{"compound": "Ca2NiCoO6", "space_group": "No. 87", "method": "r2SCAN+U", "per-atom electron population of the occupied Ni(3d) states": 8.0, "centroid of the occupied Ni 3d PDOS (E_F = 0) [eV]": -3.76, "per-atom electron population of the occupied Co(3d) states": 6.7, "centroid of the occupied Co 3d PDOS (E_F = 0) [eV]": -5.10, "per-atom electron population of the occupied O(2p) states": 5.0, "centroid of the occupied O 2p PDOS (E_F = 0) [eV]": -2.53}
{"compound": "RbCuPdF5", "space_group": "No. 62", "method": "r2SCAN+U", "per-atom electron population of the occupied F(2p) states": 5.7, "band center ε_2p − E_VBM of occupied F states [eV]": -4.70}
{"compound": "CeAu2Cd", "space_group": "No. 225", "method": "r²SCAN", "cell volume per atom [A^3/atom]": 22.5}
{"compound": "ordered Rb0.5K0.5AlCl4", "space_group": "No. 148", "method": "r2SCAN+rVV10", "electron effective mass [m₀]": 0.44}